Calculated properties

Task: estimate the PBE result for a (010)-oriented film of InGaAlAs$_3$ (about 10 Å thick ({100} on the underlying tetragonal axes), with Sb for the outermost As).
Answer: ionization potential (IP) 4.36 eV

Task: estimate the LDA result for the (100) NiZnAl$_4$ surface in No. 97 (15.1 Å film).
Answer: density of states within about 0.2 eV of the Fermi energy 0.381 states/eV per atom

Task: estimate the r²SCAN result for a neutral vacant Te site ($\mathrm{Vac_{Te}}$) in L11 AgSbTe$_2$ (28-atom cell, from the pure elements).
Answer: formation energy 1.67 eV

Task: estimate the SCAN result for neutral H at an interstitial site ($\mathrm{H_{i}}$) in CrF$_3$ in No. 167 (32-atom cell, Cr-rich) (remark: doubtful: it includes the strain energy of another functional's geometry).
Answer: formation energy 1.82 eV

Q: What does r²SCAN give for the (110) antifluorite Li$_2$Se surface in No. 225 (4.3 Å film)?
A: The mean nearest-neighbour distance is 2.490 Å, the vertical distance between the film's topmost and bottommost nuclei is 1.926 Å and the minimum interatomic distance is 2.490 Å.

Q: What does r2SCAN+D3(BJ)-ATM give for a neutral vacant O site ($\mathrm{Vac_{O}}$) (next to 1 Sn and 1 Ti) in Ba$_3$SnTi$_2$O$_9$ in No. 35 (30-atom cell, from the pure elements)?
A: The formation energy is 4.58 eV.

Task: estimate the HSE06@PBE result for the (0001) β-Ge$_3$N$_4$ surface (6.2 Å film).
Answer: conduction band minimum below the vacuum level 4.92 eV

Q: What does PBE+D3 give for Pb2SnBr2I4 in P3m1?
A: The theoretical largest spacing between adjacent energy levels near the Fermi level is 2.009 eV and the theoretical HOMO-LUMO gap is 2.009 eV.

Task: estimate the PBEsol result for Sn incorporated on the Zr sublattice ($\mathrm{Sn_{Zr}}$) (site 1 of 2) in HfNbZr$_2$Ti$_2$N$_6$ in No. 6 (1 in 4).
Answer: density of states within about 0.4 eV of the Fermi energy 0.398 states/eV per atom

Q: What does vdW-DF-cx give for a neutral Bi-on-Mg antisite ($\mathrm{Bi_{Mg}}$) in CaMg$_2$Bi$_2$ in No. 164 (30-atom cell, from the pure elements) (remark: doubtful: it includes the strain energy of another functional's geometry)?
A: The formation energy is 2.13 eV.

Task: estimate the PBE result for a two-dimensional (2D) nanosheet of Pt$_3$Se$_4$Te$_2$ in No. 156 (1 layer).
Answer: theoretical bandgap 0.00 eV

Task: estimate the r2SCAN+rVV10 result for the (100) Ti$_2$Mo$_2$CN surface in No. 119 (6.3 Å film) (remark: doubtful: it includes the strain energy of another functional's geometry).
Answer: surface energy per unit area 2.29 J/m^2